Computed values

Q: What does PBEsol on r2SCAN+rVV10 geometries give for a (001)-oriented TiO2/SiO2 superlattice in the rutile structure (1 and 1 cation planes in turn, stress-free, space group Cmmm, the ideal rutile cell's axes a ≤ b) (remark: not checked against measurements)?
A: The mean O Born charge Z* parallel to a is -2.40 e, the mean Born effective charge Z*_bb of O is -2.40 e and the mean cc component of the Born effective charge tensor of O is -2.94 e.

Q: What does LAK on r2SCAN geometries give for a Zn atom (bonded to 5 O; 3.97 Å from the defect) at interstitial H (charge -1; as a hydroxyl; nearest metals Zn at 2.4 Å, In at 2.6 Å, Zn at 2.6 Å, In at 2.7 Å and Zn at 2.9 Å) in amorphous In-Ga-Zn-O (In:Ga:Zn = 5:1:3) (remark: such values missed their lab check; a learned potential made the glass; it may ionize in a larger cell; metals trap two of the electrons, and in HSE06 such forms are almost never as stable as charge +1; includes a lasting rearrangement of the glass)?
A: The C_Q(⁶⁷Zn) is -13.1 MHz.

Task: estimate the ωB97X-D3(BJ) result for gaseous GeCl(NH2)2 (name: diamidochlorogermanium).
Answer: d(Ge–Cl) 2.187 Å, Ge–N interatomic distance (central atom to ligand) 1.831 Å, smallest angle subtended at germanium by its chlorine and nitrogen neighbours 103 °, maximum Cl–Ge–N valence angle 114 ° and N–Ge–N angle 104 °

Task: estimate the transition-state theory on HSE06-D3(BJ)//r2SCAN+rVV10 result for trimethylaluminium adsorbed on a full inhibitor layer of acetic acid (bound by AcOH + OH* → C2H3O2* + H2O; 3.4 per nm²), less one molecule per cell, on amorphous SiO2 with 4.1 OH per nm² (1.45 nm² cell, gas at 10 Pa) (remark: not checked against measurements; one patch of a glass that a learned potential made; the slab has a lower form; with estimated vibrations).
Answer: log10 θ_eq of the intact molecule at 250 °C, neglecting reactions -4.1

Q: What does HSE06 hybrid DFT give for monoclinic (P21/c) ZrO2 with Ga on 3.12% and Sc on 3.12% of cation sites and compensating vacancies on 1.56% of O sites (unstressed, disorder represented by a single Zr30GaScO63 quasirandom cell) (remark: not checked against measurements)?
A: The calculated energy gap (counting any defect levels) is 5.18 eV.

Q: What does r2SCAN+rVV10 give for the reaction OMe* → H2C=O* + H* (ligand's decomposition on a metal; following MeOH → OMe* + H) on pristine Ru(0001) surface (surface supercell of 1.01 nm²)?
A: The Bader charge of reacting C (TS) is 0.43 e, the Bader charge of reacting O (TS) is -1.03 e and the Bader charge of reacting H (TS) is -0.04 e.

Q: What does r2SCAN+rVV10 give for the etch step NF3(g) → F (on 3 Mo) + NF2 (on 1 Mo) (NF3 breaking its N-F bond) on pristine Mo(110) surface (cell area 1.12 nm²)?
A: The zero-point energy contribution to the activation energy from the adsorbed state is -0.04 eV, the ZPE correction to E_TS (referenced to separated reactants) is -0.05 eV, the ZPE contribution to the adsorption energy of the unreacted adsorbed state is -0.01 eV and the zero-point correction to ΔE_r, infinitely separated reactants to product is -0.02 eV.

Task: estimate the CCSD(T)//ωB97X-D3(BJ) result for the polar dissociation of an isolated BBr2(SH) molecule to BBr2⁺ and SH⁻ by electron impact (remark: not checked against measurements).
Answer: thermodynamic energy threshold E_thr at 0 K 9.30 eV

Q: What does r2SCAN+rVV10 give for the reaction Hf(NMe2)4 → C8H23HfN4* + H* (by C-H scission; Hf(NMe2)4 = tetrakis(dimethylamido)hafnium) at a full inhibitor layer of ethanethiol (bound by EtSH → C2H5S* + ½ H2; 6.1 per nm²) on pristine W(110) (supercell area of 1.48 nm²) (remark: the inhibitors move aside, over an unknown barrier)?
A: The q_Bader of the reacting C atom at the transition state is 0.48 e and the q_Bader of the reacting H atom at the transition state is -0.35 e.

Q: What does PBE0-D3(BJ)//ωB97X-D3(BJ) give for the gas-phase electron-impact dissociative ionization e + SOI2 → SI2⁺ + O + 2e (remark: not checked against measurements)?
A: The thermodynamic energy threshold E_thr at 0 K is 12.45 eV.

Q: What does HSE06 hybrid DFT give for I(As) in indium(III) arsenide (InAs) (Δμ_i = 0 for all elements, relative to the elemental phases) (remark: not checked against measurements)?
A: The formation energy (E_F = E_g/2) is 0.05 eV, the favored charge state for the Fermi level at the gap center is 2 e and the defect formation energy at the valence band maximum (q = +2) is -0.38 eV.

Q: What does optB88-vdW//rev-vdW-DF2 give for the reaction P2* → 2 P* on Ni-terminated δ-Ni2Si(100) (axes b < a < c) (remark: the same calculation in rev-vdW-DF2 missed its lab check; the saddle has no imaginary mode on a rigid slab; the barrier may be too low, as DFT didn't follow the whole path)?
A: The activation barrier relative to the adsorbed reactant is 0.29 eV.

Q: What does ωB97M-V/C-PCM//B3LYP-D4 give for the aqueous cleavage of the Si-H bond of SiF3-H by water (3 further explicit waters, in pure water, associative path) (remark: this method missed its lab check; no saddle was found, so a constrained structure stands in for it; in ωB97M-V/SMD it lies below a neighboring minimum, so is no barrier from that side)?
A: The Gibbs free energy of the first transition state (Si-O bond formation) relative to the separated reactants at 25 °C is 26.4 kJ/mol.

Task: estimate the r2SCAN meta-GGA result for an O atom (bonded to 3 Ga; 2.91 Å from the defect) at an O vacancy holding one H (charge -1; as H on metal; the missing O was bonded to 3 Ga; nearest metals Ga at 1.5 Å, Ga at 1.7 Å, Ga at 1.9 Å, Ga at 3.3 Å and Ga at 3.5 Å) in amorphous Ga-Zn oxide (Ga:Zn = 5:1) (remark: not checked against measurements; a learned potential made the glass; metals trap two of the electrons, and in HSE06 such forms are almost never as stable as charge +1; without the cell's charged background, about 0.2 eV higher per unit of positive charge; with the core hole its sign may differ).
Answer: initial-state O 1s binding energy relative to the average for oxygen in the defect-free film 0.28 eV and initial-state O 1s core-level binding energy shift relative to the same atom in the defect-free structure -0.31 eV

Task: estimate the B2GP-PLYP-D3(BJ)//ωB97X-D3(BJ) result for gaseous TaEt (name: ethyltantalum).
Answer: relative electronic energy of the quintet state (triplet = 0) 0.46 eV

Task: estimate the r2SCAN+rVV10 result for an unsupported 6-cation-layer (010) slab cleaved from ferroelectric o-HfO2 (Pca21) (polar c axis, coverage of 1 HF per 26 Å² on each face) (remark: not checked against measurements).
Answer: surface relaxation of the metal-layer spacing d_1,2 compared with the bulk crystal (first layer outermost, mean of both surfaces) -1.4 %, surface relaxation of the metal-layer spacing d_2,3 compared with the bulk crystal (first layer outermost, mean of both surfaces) 0.1 % and surface relaxation of the metal-layer spacing d_3,4 compared with the bulk crystal (first layer outermost, mean of both surfaces) -0.5 %

Task: estimate the PBE0-D3(BJ)//ωB97X-D3(BJ) result for gaseous GeOCl2 (name: dichlorooxogermanium) (remark: not checked against measurements).
Answer: adiabatic IE 10.24 eV, vertical electron affinity (VEA) 1.09 eV, EA_ad 2.61 eV and vertical photodetachment energy of the anion 3.77 eV

Task: estimate the PBEsol + Landauer transport result for the Σ9 (552)/(-1-12)[1-10] asymmetric tilt grain boundary in CsCl-type RuAl (remark: the same calculation in r2SCAN missed its lab check on pure metals' clean boundaries; its magnetic state is unsure).
Answer: spin-resolved specific resistance (spin up) 2.53 fΩ m² and spin-resolved specific resistance (spin down) 2.53 fΩ m²

Task: estimate the RPBE//rev-vdW-DF2 result for the surface reaction CCHCC_ads → CHC_ads + C2_ads over Co(0001).
Answer: activation barrier relative to the adsorbed reactant 1.25 eV

Q: What does r2SCAN meta-GGA give for a Ga atom (with a share of the trapped electrons; neighbours O at 1.85, 1.87 and 1.93 Å; nearest metal In at 2.70 Å; 1.64 Å from the defect) at an O vacancy (charge 0; the missing O was bonded to 2 In, 1 Ga and 1 Zn; nearest metals Ga at 1.6 Å, In at 1.8 Å, Zn at 2.3 Å, In at 2.7 Å and In at 3.5 Å) in amorphous In-Ga-Zn oxide (In:Ga:Zn = 5:1:6) (remark: not checked against measurements; a learned potential made the glass; with the core hole its sign may differ)?
A: The initial-state Ga 1s binding energy relative to the average for gallium in the defect-free film is 0.09 eV and the initial-state Ga 1s core-level binding energy shift relative to the same atom in the defect-free structure is 0.05 eV.

Q: What does r2SCAN ΔSCF on r2SCAN+rVV10 geometries give for an Al atom (bonded to 2 C, and to 2 Ni of the surface) of intact adsorbed AlHMe2 on pristine NiAl (110) facet (adsorption density 1.08 nm⁻²) (remark: not checked against measurements; partly dissociated, with a bond stretched by over 18%)?
A: The core-level Al 2p3/2 binding-energy shift (relative to Al bonded to H and 2 C in gaseous AlHMe2, after adding the adsorbate-free surface's work function) is -2.72 eV, the initial-state part of the Al 2p3/2 shift (relative to Al bonded to H and 2 C in gaseous AlHMe2, after adding the adsorbate-free surface's work function) is 0.42 eV and the final-state (screening) part of the Al 2p3/2 shift (relative to Al bonded to H and 2 C in gaseous AlHMe2, after adding the adsorbate-free surface's work function) is -3.14 eV.

Task: estimate the LC-ωPBE-D3(BJ)/SMD//B3LYP-D4 result for the silicon nitride wet-etch step in which aqueous H3O⁺ breaks the Si-N bond of the model cluster Si(NH2)2F-NHSiH3 by acid hydrolysis (with 4 extra explicit water molecules and 1 M etchant, via an associative route) (remark: this method missed its lab check).
Answer: ΔG(separated reactants → product complex) at 25 °C -106.7 kJ/mol

Q: What does rev-vdW-DF2 give for an adlayer of NH on Al/Sc-terminated Al3Sc(111) (1.16 nm² cell) (remark: not checked against measurements; the surface itself rearranges)?
A: The mean formation energy per adsorbate at 13.8 per nm², against NH3(g) and H2(g) is -1.04 eV.

Task: estimate the CCSD(T)//PBE0-D3(BJ) result for the gas-phase reaction IrCp(vtms)(CO) → IrCp(CO) + SiMe3(vinyl) (vtms: vinyltrimethylsilane) (remark: not checked against measurements; a ground state's spin is unsure).
Answer: bond-breaking enthalpy at 298 K 268.3 kJ/mol